formula; case; theory; remark; average Bader charge on the bonded O neighbours prior to recoil [e]
clean amorphous InGaZnO4 after replacing O with 2 Br at 3.4 nm⁻²; recoil ejection of InBr from the surface, kick along the outward normal to the group InBr as a whole, which has 3 In-O and 2 In-Br bonds to the surface and whose In lies 1.86 Å below the highest atom, 1.16 nm² cell at 0 K; r²SCAN; a learned potential made the glass; -1.27
reconstruction of clean monoclinic HfO2(001) in which 2 Br were then put in place of O at 2.8 per nm²; recoil ejection of HfBr from the surface, kick along the outward normal to the group HfBr as a whole, which has 3 Hf-O and 1 Hf-Br bonds to the surface and whose Hf lies 2.47 Å below the highest atom, 1.06 nm² cell at 0 K; r²SCAN; -; -1.26
OCH3-bearing α-cristobalite SiO2(101), 4.9 per nm²; recoil ejection of SiO(CH3) from the surface, kick along the outward normal to the group SiO(CH3) as a whole, which has 3 Si-O bonds to the surface and whose Si lies 3.33 Å below the highest atom, 1.63 nm² cell at 0 K; r²SCAN; -; -1.62